First-principles data

crystal & space group & case & method & remark & result \\
\hline
Al₃Li & Pm3̄m & Al-on-Li antisite & PBEsol + dilute-defect thermodynamics & not checked against measurements; defects are too plentiful for the dilute model & effective E_f of the defect in stoichiometric material at low T 0.23 eV \\
dried a-SiO₂ with strained, exposed Si atoms and 1.4 free OH groups per nm² & - & C atom (bonded to O and 2 C) of intact adsorbed acetone, θ = 0.69 nm⁻² & r2SCAN ΔSCF on r2SCAN+rVV10 geometries & its lab check passed, but had no case like this; one small patch, and a learned potential made the glass; the surface is metastable, as it has a lower form; at best metastable, as a reacted form is lower; less sure, as electrons probably drifted into a level that the hole pulls down & C 1s core-electron binding energy (CEBE) from the adsorbate-free substrate's vacuum level on a scale anchored to one measured line 294.81 eV \\
F-loss channel forming CdF⁻ in DEA to gaseous CdF₂ & - & - & ωB97M-V//ωB97X-D3(BJ) & not checked against measurements & thermochemical threshold at 0 K 2.38 eV \\
gas-phase reaction Al(NH2)3 → Al(NH2)2 + NH2 & - & - & a collision-limit estimate on CCSD(T)//PBE0-D3(BJ) & not checked against measurements; a structure keeps a stray imaginary mode & upper bound on log10(k∞/s⁻¹) at 200 °C -30.7; upper bound on log10(k∞/s⁻¹) at 300 °C -22.2; upper bound on log10(k∞/s⁻¹) at 400 °C -16.2 \\
slab model of the tetragonal HfO₂ (101) surface (P42/nmc, free-standing, 3 cation layers) & - & hkl in the 3.6 × 3.6 × 5.2 Å cell setting, O → 2 F substitution at a coverage of 4 per 45 Å² on each surface & r2SCAN+rVV10 & not checked against measurements; it may have no barrier to the lower form; only metastable & interlayer relaxation between cation layers 1 and 2 relative to the bulk (numbered from the surface, averaged over both faces) 0.9 % \\
polar o-HfO₂ with 3.12% of the cations replaced by Ba and 1.56% of the O sites left vacant as compensation & - & no applied stress, random alloy modelled by one Hf₃₁BaO₆₃ SQS, single-domain, axis convention: 1 the longest axis, 3 parallel to P on the fluorite-referenced branch & r2SCAN+rVV10 & not checked against measurements & piezoelectric modulus e33 -1.41 C/m2; piezoelectric modulus e31 -1.59 C/m2; piezoelectric modulus e32 -1.61 C/m2; piezoelectric modulus e15 -0.25 C/m2; piezoelectric modulus e24 0.55 C/m2 \\
gold in place of an tantalum atom in amorphous Ta₂N & - & averaged over sites & PBEsol on r2SCAN geometries & not checked against measurements; a learned potential made the glass; only 2 sites gave a value; sites were chosen for an easy hop of the host's atom & Em (hop into adjacent Ta vacancy) 0.25 eV \\
O-covered Mo(110) (0.50 ML, threefold sites, 2×1) & - & Cl atom (in Cl2HSi; bonded to Si; one of 2 alike) of reacted SiHCl3 (split into Cl2HSi (on O) and Cl (on Mo)), θ = 0.89 nm⁻² & RPBE ΔSCF on r2SCAN+rVV10 geometries & not checked against measurements; other products may be lower & Cl 2p3/2 binding energy plus the adsorbate-free surface's work function minus the 2p3/2 binding energy of Cl bonded to Si in gaseous SiHCl₃ -1.35 eV \\
a-InGaZnO₄ (cooling rate 270 K/ps) & - & O atom (neighbours Ga at 1.96 Å (which has 5 O), Zn at 2.09 Å (6 O), In at 2.19 Å (6 O), In at 2.23 Å (6 O)), defect-free quenched configuration #7 & HSE06 ΔSCF on r2SCAN geometries & not checked against measurements; a learned potential made the glass & ΔBE(O 1s) relative to the O mean in the defect-free film -0.46 eV \\
bare (0001) face of ruthenium & - & reaction Ru(EtCp)2 → C14H17Ru* + H* (by C-H scission; Ru(EtCp)2 = bis(ethylcyclopentadienyl)ruthenium) at a full inhibitor layer of butanethiol (bound by BuSH → C4H9S* + ½ H2; 5.7 per nm²), 1.57 nm² surface unit cell, gas-phase pressure of 10 Pa & transition-state theory on rev-vdW-DF2//r2SCAN+rVV10 & not checked against measurements; a structure isn't fully relaxed; from a constrained structure, not a true saddle; with estimated vibrations & Arrhenius activation energy at 250 °C, relative to the adsorbed state 5.09 eV; log10(k/s⁻¹) from the adsorbed state at 250 °C -36.2; log10 of the reaction probability per surface collision at 250 °C -50.8 \\
(2×1) Si(100) with one chlorine atom chemisorbed on each atom of the surface dimers & - & etch step (*O)(*Si)(*SiCl)SiCl + Cl2(g) → (*O)(*Si)SiCl2 + *SiCl2 (Cl2 breaking the Si-Si dimer bond; O inserted in one of its back bonds), 1.18 nm² slab model & rev-vdW-DF2//r2SCAN+rVV10 & r2SCAN+rVV10 missed its lab check on barriers; a lower path may exist & E_act (adsorbed reactants → TS) 0.46 eV; transition-state energy minus the sum of the isolated reactant energies 0.25 eV; overall Ea (max. rise from any state to a later state) 0.46 eV \\
gas-phase reaction TiCpH(NMe2)2 → TiCp(NMe2) + HNMe2 & - & - & r2SCAN-D4//PBE0-D3(BJ) & not checked against measurements; the saddle lies below the separated products; the program warned about an electronic state; the products need a change of spin & single-step enthalpy barrier at 298 K 172.0 kJ mol⁻¹ \\